TaZr2Te6 (C2/m)
functional: r2SCAN+rVV10
a: 15.21 Å
unit cell dimension b: 3.879 Å
c-axis length: 9.572 Å
theoretical density: 7.022 g/cc
mean nearest-neighbour distance: 2.852 Å
conventional unit cell angle β: 109.0 °

Hf2N2Se (P63/mmc)
functional: LDA
calculated band-gap energy: 0.50 eV

CoAu3 (I4/mmm)
functional: r2SCAN-L
remark: not the ground state
total magnetic moment per atom: 0.49 μB/atom

Fe5BGe2 (I4/mcm), +2% biaxial strain in the (100) plane
functional: PET-OMat-S (machine-learned potential)
V/N: 11.6 Å^3/atom

GeSi4C5 (P3m1)
functional: PET-MAD-S 1.6 (machine-learned potential)
incompressibility: 203 GPa

Sc3BiSeO5 (P21/m)
functional: r2SCAN
remark: doubtful: the result may have an error that comes from the set-up or the analysis
avg. 1NN shell distance (O site): 2.253 Å

Co2Ru3Mn (Amm2)
functional: r2SCAN
V/N: 12.0 Å^3/atom

Ca2PtNi3 (R-3m)
functional: WC
V/N: 15.7 Å^3/atom

B19 IrW (Pmma)
functional: LDA
density of states within about 0.2 eV of the Fermi energy: 0.570 states/eV per atom
average electron speed at the Fermi level: 5.708 10⁵ m/s

Ba4Mg3Zn (P4/mmm)
functional: PET-MAD-S 1.6 (machine-learned potential)
ΔHf: -0.10 eV per atom

NiCoZr2Si2 (C2/m), -1.5% uniaxial strain along [100]
functional: HSE12s
V/N: 14.5 Å^3/atom

KMg4PAs2 (P4/mmm), at 3 GPa
functional: QSGW
calculated minimum vertical band gap: 1.885 eV

Rb3MnCl5 (I4/mcm)
functional: PET-OMat-S (machine-learned potential)
incompressibility: 12 GPa

RuSc4 (I4/m)
functional: PBEsol
V/N: 20.8 Å^3/atom

Sn2Cu3Ag3 (R3m), at 3 GPa
functional: PBEsol
V/N: 15.7 Å^3/atom

PtCe (Cmcm), +3.6% uniaxial strain along [100], other dimensions held
functional: PBEsol
density of states within about 0.2 eV of the Fermi energy: 3.456 states/eV per atom
average electron speed at the Fermi level: 1.149 10⁵ m/s
spin polarisation of the electronic states near the Fermi level: 56.50 %
highest spin magnetic moment among all atomic sites: 0.444 μB
energy relative to the unstrained structure: 12.08 meV/atom
longitudinal stress in uniaxial tension (+) or compression (−): 4.645 GPa

B2PAs (R3m), -1.2% biaxial strain in the (10-10) plane
functional: WC
electron effective mass m*: 0.30 m_e

PdRu (P-3m1)
functional: PBEsol
elastic constant C33: 428.1 GPa
elastic constant C44: 60.57 GPa
Poisson's ratio from the Hill-averaged bulk and shear moduli: 0.338
vL (polycrystal): 5.596 km s⁻¹
isotropic aggregate VS: 2.770 km s⁻¹
θD^el: 384.6 K

NiCo5 (Cmmm)
functional: HSE06
total magnetic moment per atom: 1.70 μB/atom

TaMoS2Se2, sheet
functional: r2SCAN+rVV10
calculated band-gap energy: 0.00 eV

Sn5Si8C (R3m)
functional: r2SCAN
a: 4.038 Å
c-axis length: 70.26 Å
theoretical density: 4.168 g/cc
mean nearest-neighbour distance: 2.395 Å

GeSi3C3Sn (P3m1), -1% uniaxial strain along [0001]
functional: rMS-RPBEl
density of states within about 0.4 eV of the Fermi energy: 0.118 states/eV per atom
energy relative to the unstrained structure: 1.226 meV/atom
longitudinal stress in uniaxial tension (+) or compression (−): -3.034 GPa

Mn7CoB4 (Amm2)
functional: r2SCAN
remark: doubtful
total magnetic moment per atom: 0.64 μB/atom

AlCuPt2 (P2/m)
functional: OFR2
density of states within about 0.2 eV of the Fermi energy: 0.458 states/eV per atom
average electron speed at the Fermi level: 5.002 10⁵ m/s